DFT results

Crystal  Space group  Functional  avg. Bader vol. (Sr) [Å3]  avg. Bader vol. (Yb) [Å3]  avg. Bader vol. (H) [Å3]  avg. Bader vol. (P) [Å3]  avg. Bader vol. (O) [Å3]
SrYb2(PO4)2·2H2O  C2/m  r2SCAN  18.2  14.6  1.8  2.9  15.6